Simulation summary

formula  space group  method  result
PdAu4Zn5  P4/mmm  DFT-r2SCAN  average partial charge on palladium by Bader partitioning -0.48 e; average partial charge on gold by Bader partitioning -0.63 e; average partial charge on zinc by Bader partitioning 0.60 e
Tl3BiSc2Te6  C2/m  r2SCAN+rVV10  average partial charge on thallium by Bader partitioning 0.48 e; average partial charge on bismuth by Bader partitioning 0.85 e; average partial charge on scandium by Bader partitioning 1.70 e; average partial charge on tellurium by Bader partitioning -0.95 e
AcI2F  R3m, no. 160  r2SCAN+rVV10  average partial charge on actinium by Bader partitioning 2.20 e; average partial charge on iodine by Bader partitioning -0.67 e; average partial charge on fluorine by Bader partitioning -0.86 e
TlMn2SbCl8  C2/m, no. 12  r2SCAN+U+rVV10  average partial charge on thallium by Bader partitioning 0.78 e; average partial charge on manganese by Bader partitioning 1.42 e; average partial charge on antimony by Bader partitioning 1.72 e; average partial charge on chlorine by Bader partitioning -0.67 e
intermetallic Y2Pd9Zn  P4/mmm, no. 123  DFT-r2SCAN  average partial charge on yttrium by Bader partitioning 1.74 e; average partial charge on palladium by Bader partitioning -0.45 e; average partial charge on zinc by Bader partitioning 0.55 e
double perovskite Sr2CrSbO6  C2/m, no. 12  r2SCAN+U  average partial charge on strontium by Bader partitioning 1.63 e; average partial charge on chromium by Bader partitioning 1.92 e; average partial charge on antimony by Bader partitioning 3.09 e; average partial charge on oxygen by Bader partitioning -1.38 e
VNiB (vanadium nickel boride)  Cmcm, no. 63  DFT-r2SCAN  average partial charge on vanadium by Bader partitioning 1.26 e; average partial charge on nickel by Bader partitioning -0.39 e; average partial charge on boron by Bader partitioning -0.88 e
RhSbP  P21/c, no. 14  DFT-r2SCAN  average partial charge on rhodium by Bader partitioning -0.29 e; average partial charge on antimony by Bader partitioning 0.51 e; average partial charge on phosphorus by Bader partitioning -0.22 e
Rb2NaGeBr5  Cmc21, no. 36  r2SCAN+rVV10  average partial charge on rubidium by Bader partitioning 0.84 e; average partial charge on sodium by Bader partitioning 0.88 e; average partial charge on germanium by Bader partitioning 0.99 e; average partial charge on bromine by Bader partitioning -0.71 e
SrMnRhGe2  I-4m2  DFT-r2SCAN  average partial charge on strontium by Bader partitioning 1.38 e; average partial charge on manganese by Bader partitioning 0.58 e; average partial charge on rhodium by Bader partitioning -0.76 e; average partial charge on germanium by Bader partitioning -0.59 e
Bi2FeSnO6 (bismuth iron tin oxide)  P21/c, no. 14  r2SCAN+U  average partial charge on bismuth by Bader partitioning 1.94 e; average partial charge on iron by Bader partitioning 1.48 e; average partial charge on tin by Bader partitioning 2.52 e; average partial charge on oxygen by Bader partitioning -1.31 e
La7Ni2Te2 (lanthanum nickel telluride)  Imm2, no. 44  DFT-r2SCAN  average partial charge on lanthanum by Bader partitioning 0.92 e; average partial charge on nickel by Bader partitioning -1.79 e; average partial charge on tellurium by Bader partitioning -1.43 e
intermetallic Gd2FeCo2  Immm, no. 71  DFT-r2SCAN  average partial charge on gadolinium by Bader partitioning 1.25 e; average partial charge on iron by Bader partitioning -0.46 e; average partial charge on cobalt by Bader partitioning -1.02 e
C4H10N8O8  P21/c, no. 14  r2SCAN+rVV10  average partial charge on carbon by Bader partitioning 0.38 e; average partial charge on hydrogen by Bader partitioning 0.28 e; average partial charge on oxygen by Bader partitioning -0.52 e; average partial charge on nitrogen by Bader partitioning -0.02 e
KNaZnP2O7  P21/c, no. 14  DFT-r2SCAN  average partial charge on potassium by Bader partitioning 0.91 e; average partial charge on sodium by Bader partitioning 0.89 e; average partial charge on zinc by Bader partitioning 1.40 e; average partial charge on phosphorus by Bader partitioning 3.86 e; average partial charge on oxygen by Bader partitioning -1.56 e
Ca2Mg5Si8O22F2  C2/m, no. 12  DFT-r2SCAN  average partial charge on calcium by Bader partitioning 1.64 e; average partial charge on magnesium by Bader partitioning 1.77 e; average partial charge on silicon by Bader partitioning 3.33 e; average partial charge on oxygen by Bader partitioning -1.68 e; average partial charge on fluorine by Bader partitioning -0.91 e
Zr4FeN2 (zirconium iron nitride)  Cmcm, no. 63  DFT-r2SCAN  average partial charge on zirconium by Bader partitioning 1.46 e; average partial charge on iron by Bader partitioning -1.99 e; average partial charge on nitrogen by Bader partitioning -1.93 e
C8H9N3O3  P21  r2SCAN+rVV10  average partial charge on carbon by Bader partitioning 0.21 e; average partial charge on hydrogen by Bader partitioning 0.21 e; average partial charge on oxygen by Bader partitioning -0.76 e; average partial charge on nitrogen by Bader partitioning -0.44 e
intermetallic ZrMnRh4Zn2  P4/mmm, no. 123  DFT-r2SCAN  average partial charge on zirconium by Bader partitioning 1.71 e; average partial charge on manganese by Bader partitioning 0.86 e; average partial charge on rhodium by Bader partitioning -0.80 e; average partial charge on zinc by Bader partitioning 0.31 e
LiAcNpO5 (lithium actinium neptunium oxide)  C2/c, no. 15  r2SCAN+U  average partial charge on lithium by Bader partitioning 0.90 e; average partial charge on actinium by Bader partitioning 2.34 e; average partial charge on neptunium by Bader partitioning 2.81 e; average partial charge on oxygen by Bader partitioning -1.21 e
intermetallic Sc2CrRe3  R-3m, no. 166  DFT-r2SCAN  average partial charge on scandium by Bader partitioning 1.56 e; average partial charge on chromium by Bader partitioning 0.27 e; average partial charge on rhenium by Bader partitioning -1.13 e
intermetallic Mg2MoNi9  R3m, no. 160  DFT-r2SCAN  average partial charge on magnesium by Bader partitioning 1.60 e; average partial charge on molybdenum by Bader partitioning 0.71 e; average partial charge on nickel by Bader partitioning -0.43 e
Ba3Ti2S7  Cmmm  r2SCAN+rVV10  average partial charge on barium by Bader partitioning 1.50 e; average partial charge on titanium by Bader partitioning 1.87 e; average partial charge on sulfur by Bader partitioning -1.18 e
intermetallic BaLaSn3  Cmcm, no. 63  DFT-r2SCAN  average partial charge on barium by Bader partitioning 1.26 e; average partial charge on lanthanum by Bader partitioning 1.39 e; average partial charge on tin by Bader partitioning -0.88 e
intermetallic Sr2PtCu  R3m, no. 160  r2SCAN+rVV10  average partial charge on strontium by Bader partitioning 0.98 e; average partial charge on platinum by Bader partitioning -1.59 e; average partial charge on copper by Bader partitioning -0.37 e
Na3Ba3Bi2As (sodium barium bismuth arsenide)  P-62m, no. 189  r2SCAN+rVV10  average partial charge on sodium by Bader partitioning 0.77 e; average partial charge on barium by Bader partitioning 1.22 e; average partial charge on bismuth by Bader partitioning -1.94 e; average partial charge on arsenic by Bader partitioning -2.09 e
C15H14N2O3  C2/c  r2SCAN+rVV10  average partial charge on carbon by Bader partitioning 0.35 e; average partial charge on hydrogen by Bader partitioning 0.07 e; average partial charge on oxygen by Bader partitioning -1.21 e; average partial charge on nitrogen by Bader partitioning -1.29 e
Hf2ZrFeIr2Al3  Cm, no. 8  DFT-r2SCAN  average partial charge on hafnium by Bader partitioning 1.64 e; average partial charge on zirconium by Bader partitioning 1.60 e; average partial charge on iron by Bader partitioning -2.79 e; average partial charge on iridium by Bader partitioning -2.99 e; average partial charge on aluminum by Bader partitioning 1.30 e
LaCeBr6 (lanthanum cerium bromide)  P-6, no. 174  r2SCAN+U  average partial charge on lanthanum by Bader partitioning 2.03 e; average partial charge on cerium by Bader partitioning 2.02 e; average partial charge on bromine by Bader partitioning -0.68 e
Mo4Mn2Al3C3 (molybdenum manganese aluminum carbide)  C2/c, no. 15  DFT-r2SCAN  average partial charge on molybdenum by Bader partitioning 0.41 e; average partial charge on manganese by Bader partitioning 0.54 e; average partial charge on aluminum by Bader partitioning 0.53 e; average partial charge on carbon by Bader partitioning -1.43 e
Na2USe4 (sodium uranium selenide)  Cmmm, no. 65  r2SCAN+rVV10  average partial charge on sodium by Bader partitioning 0.86 e; average partial charge on uranium by Bader partitioning 1.98 e; average partial charge on selenium by Bader partitioning -0.92 e
intermetallic MgTi5Ga3  P63/mcm, no. 193  DFT-r2SCAN  average partial charge on magnesium by Bader partitioning 1.46 e; average partial charge on titanium by Bader partitioning 0.87 e; average partial charge on gallium by Bader partitioning -1.93 e